{"compound": "near-interface V_Ge for HfO2/SiO2 on Si0.75Ge0.25(001) with the in-plane lattice constant of Si", "system": "Si0.75Ge0.25 side of interface 4 (lower (001) face, against SiO2), 4.5 Å deep, coordinated by 1 Ge + 3 Si", "method": "r2SCAN", "remark": "one site in one model; a nearby site is lower; a lower state of another sort isn't counted; not converged with the cell's size; the same calculation in HSE06 missed its lab check", "transition level above valence band of Si0.75Ge0.25 (0/-1) [eV]": 0.21, "transition level above valence band of Si0.75Ge0.25 (-1/-2) [eV]": 0.43}